DFT results

At the LC-ωPBE-D3(BJ)/SMD//B3LYP-D4 with no outer waters level, the aqueous conversion of [HgBr(H2O)4]⁺ (distorted square pyramidal, singlet) to [HgBr(H2O)2]⁺ (T-shaped, singlet) (H₂O(l) used to balance the equation) (remark: not checked against measurements) shows a ΔG⦵ at 25 °C of -2.5 kJ mol⁻¹.
According to r2SCAN-D4//ωB97X-D3(BJ), the gas-phase dissociation MgCp(SiMe3) → Mg(SiMe3) + Cp (remark: not checked against measurements) has a dissociation energy at 0 K of 3.48 eV.
At the ωB97X-D3(BJ) level, the gas-phase oxidative addition IrCl3 + CH3CH2I → Ir(C2H5)Cl3I shows a standard entropy of activation at 298 K (p° = 1 bar) on the triplet surface with respect to infinitely separated reactants of -184.2 J/(mol K) and a ZPE(TS) − ZPE(separated reactants) for the triplet channel of -3.4 kJ mol⁻¹.
According to RPBE at r2SCAN's lattice, a N–N defect pair (NO–NO) in tetragonal rutile SnO2 (charge -1, Cs but nearly C2h symmetry) has a ⟨d(N–Sn)⟩ (3 neighbors, defect N with the smaller minimum N–Sn distance) of 2.071 Å and a mean bond length d_N–Sn over 3 bonds of the defect N whose shortest bond to Sn is the longer of the two of 2.071 Å.